Computed values

Formula	Space group	Case	Functional	Remark	Result
aminated monoclinic HfO2(001) surface carrying 3.8 μ-NH2 and 3.8 μ-OH groups per nm²	-	etch step *Hf + *OH + HF(g) + NH3(g) → *Hf-F + H2O(g) + NH3(g) (HF turning OH into H2O, with NH3 as the proton's relay), 1.06 nm² cell	RPBE//r2SCAN+rVV10	not checked against measurements; the surface is metastable, as it has a lower form	coadsorption energy of the two molecules before reaction (negative = bound) -0.72 eV
OH-terminated SiO2(101) (α-cristobalite, single silanols, 4.9 OH nm⁻²)	-	etch step (*NH)2(*O)SiF + H2O(g) → (*NH)2SiF(OH) + *OH (H2O breaking the Si-O back bond; NH in place of two of the site's O neighbours), 1.63 nm² cell	RPBE//r2SCAN+rVV10	not checked against measurements	reactant adsorption energy (negative if bound) -0.35 eV; energy of the product state with respect to the non-interacting reactants 0.57 eV; E(product) − E(separated reactants) at the best site found 0.44 eV
bare a-InGaZnO4	-	O atom (bonded to C) of intact adsorbed CoCp(CO)2, coverage 0.86 per nm²	PBEsol ΔSCF on r2SCAN+rVV10 geometries	not checked against measurements; one small patch, and a learned potential made the glass; a bond of the surface opens	core-level O 1s binding-energy shift (relative to O bonded to C in gaseous CoCp(CO)2) -0.05 eV
clean Cu(111) surface	-	Hf(NO3)4 adsorbed on a full inhibitor layer of aniline (bound by aniline → C6H6N* + ½ H2; 5.4 per nm²), 1.48 nm² cell, gas at 10 Pa	transition-state theory on optB88-vdW//r2SCAN+rVV10	not checked against measurements; with estimated vibrations	log10 of the equilibrium fractional coverage of the molecular (non-dissociated) precursor state at 250 °C, ignoring its reactions -8.3
Cl-covered Si(001)-2×1 with rebonded SB steps	-	reaction SiH2(g) + Cl* → SiH2Cl* (insertion in a surface bond) at a surface Si atom that is rebonded to a step, 4.73 nm² cell	HSE06-D3(BJ)//r2SCAN+rVV10 with a ωB97M-V cluster correction	not checked against measurements; a higher saddle may lie on the way; other bonds change too; the product isn't quite the equation's	E_a,rev 0.43 eV
Al(acac)(CH3) adsorbed on Ru(0001)	-	acac: acetylacetonate	rev-vdW-DF2	-	longest carbon-oxygen bond length in the adsorbate 1.43 angstrom
interstitially segregated H at the Σ3 (111)[1-10] STGB in bcc Mo	-	one H atom per 0.17 nm² of boundary, pulled along its normal at 0 K with the lateral lattice held, 30-site bicrystal 4.5 Å across at its narrowest with boundaries 14 Å apart, strain counted from the clean bicrystal's length, tension positive	PBEsol	-	σ_n at ε = 0% -2.8 GPa; σ_n at ε = 3% 8.0 GPa; σ_n at ε = 6% 16.8 GPa; σ_n at ε = 9% 23.5 GPa; σ_n at ε = 12% 28.6 GPa; σ_n at ε = 15% 32.6 GPa
neutral THF loss from gaseous TiF4(thf) upon electron attachment to give TiF4⁻	-	thf: tetrahydrofuran	B2GP-PLYP-D3(BJ)//ωB97X-D3(BJ)	not checked against measurements	thermochemical onset at 0 K -0.85 eV
CaF2 (111) surface	-	reaction Ca* + F* + Hhfac(g) → Ca(hfac)* + HF(g) at a top Ca atom (originally bonded to 7 F), 1.52 nm² cell	r2SCAN+rVV10	not checked against measurements	ΔE_uptake of the ligand 0.07 eV
wurtzite ZnO	P63mc	Y on Zn's site, charge +1, no free-carrier scattering, 1e20 defects/cm³, 300 K, relaxation-time approximation	HSE06 (partly with r2SCAN force constants) + T-matrix and Boltzmann transport	the same calculation in r2SCAN missed its lab check on dopants that give free carriers; the defect's scattering is probably a little low	frequency below which phonons contribute 50% of κ_L 2.2 THz; phonon MFP at 50% thermal conductivity accumulation 87 nm
the gas-phase silylation Rh(acac)3 + SiH4 → Rh(SiH3)(acac)2 + Hacac	-	Hacac: acetylacetone (enol), acac: acetylacetonate	transition-state theory with Eckart tunneling on PW6B95-D3(BJ)//ωB97X-D3(BJ)	not checked against measurements; part of the path wasn't followed, so the barrier may be higher	log10 rate constant (cm3 molecule-1 s-1, 100 °C, high-P limit) -29.3; log10 rate constant (cm3 molecule-1 s-1, 200 °C, high-P limit) -25.8; log10 rate constant (cm3 molecule-1 s-1, 300 °C, high-P limit) -23.4; log10 rate constant (cm3 molecule-1 s-1, 400 °C, high-P limit) -21.8
SiI2CH2CHCH2_ads → SiICH2CHCH2_ads + I_ads on silicon-terminated CoSi2(111)	-	-	r2SCAN+rVV10//rev-vdW-DF2	the same calculation in rev-vdW-DF2 missed its lab check	activation energy from the adsorbed reactant 0.21 eV
an interstitial O2 molecule in amorphous In-Ga oxide (In:Ga = 3:1)	-	at a site beside a void where it rests at charge 0 as a triplet O2 molecule, with O bonded to no metal, and O bonded to no metal	HISS	a learned potential made the glass; not checked against measurements, and a related check on crystals missed; one site in one model	defect correlation energy U_eff 0.61 eV
gas-phase dissociative electron attachment e⁻ + Mo(CO)2(CNMe) → Mo(CO)2⁻ + CNMe	-	CNMe: methyl isocyanide	ωB97M-V//ωB97X-D3(BJ)	not checked against measurements	thermochemical onset at 0 K 1.21 eV
bare GaN (10-10) substrate	-	surface Ga atom (bonded to 3 N, and to O of the adsorbate; 0.1 Å below the adsorbate-free surface's top heavy atom) beside reacted MoO2Cl2 (split into ClMoO2 (on Ga and N) and Cl (on Ga)), coverage 1.01 per nm²	r2SCAN ΔSCF on r2SCAN+rVV10 geometries	its lab check passed, but had no case like this; other products may be lower	E_B(Ga 2p3/2) − E_B(substrate Ga 2p3/2) 0.25 eV; Ga 2p3/2 CLS in the initial-state approximation, relative to the substrate peak 0.06 eV; screening component of the substrate-referenced gallium 2p3/2 binding-energy shift 0.19 eV
Cl-substituted NiSi2(111) (Si-terminated, one Si → Cl, site depth 4.6 Å)	-	-	rev-vdW-DF2	this method missed its lab check on pure metals	Cl-for-Si substitutional energy with μ(Cl) = E(HCl, gas) − ½E(H2, gas) and μ(Si) = E(solid Si) per atom 2.84 eV